r²SCAN + SOC predicts that RbAuBr2Cl (space group C2/m, #12) has a SOC-corrected r2SCAN band gap of 0.29 eV.
r²SCAN predicts that Fr2AgF4 (space group Cmce, #64) has a μ_0M_s of 0.075 T.
r²SCAN predicts that Ba3AlSn3 (space group C2/m, #12) has a resistivity–mean free path product along the worst axis of 222 ×10⁻¹⁶ Ω m².
r²SCAN gives U2TiS5 (space group Pnma, #62) a density of states at the Fermi level with spin-orbit coupling of 0.37 per eV per atom.
r²SCAN+U+rVV10 predicts that Ge2WF8 (space group P-1, #2) has a largest sphere-integrated spin magnetisation of 0.89 Bohr magnetons.
HSE predicts that KAg2SbBr6 (space group R3, #146) has a theoretical band gap of 3.2 eV.
r²SCAN predicts that Ag6PdF12 (space group R-3) has a slope of ln(magnetic moment) vs. ln(volume) of -0.39 and a modulus of hydrostatic compression of 65.6 GPa.
r²SCAN shifted to the HSE06 gap + SOC gives FrK5I6 (space group C2/m, #12) an absorption threshold for vertical transitions at α = 1 μm⁻¹ of 4.64 eV, a theoretical onset–gap separation (E_onset − E_gap) of 0.10 eV, an absorption threshold for vertical transitions at α = 10 μm⁻¹ of 5.54 eV, a direct optical absorption coefficient α at λ = 589 nm of 0.00 per μm and an ideal PCE at 0.5 μm absorber thickness (direct transitions only) of 0.0 %.
r²SCAN gives Ti4Ru7Ge6 (space group Im-3m, #229) an average QTAIM atomic volume of Ti of 10.1 Å^3, an average QTAIM atomic volume of Ru of 17.0 Å^3 and an average QTAIM atomic volume of Ge of 15.5 Å^3.
r²SCAN gives La14Co3Pt6 (space group P3m1, #156) a plasma frequency of 1.66 eV, an rms Fermi velocity ⟨v_F²⟩^(1/2) of 1.75 ×10⁵ m/s, a ρλ of 33.6 ×10⁻¹⁶ Ω m², a minimum plasma frequency of 1.56 eV, a plasma frequency along the direction where it is highest of 1.84 eV and a ρ0λ along the best axis of 27.6 ×10⁻¹⁶ Ω m².
r²SCAN+rVV10 predicts that CsHgAsSe3 (space group P2_1/c, #14) has an occupation n_4p per As atom of 3.0, an occupation n_4p per Se atom of 4.7 and a barycentre of the filled part of the Se 4p band referenced to the valence band edge Ev of -1.98 eV.
r²SCAN predicts that Ni3Pt2 (space group Pm, #6) has a theoretical Eg^SOC of 0.00 eV.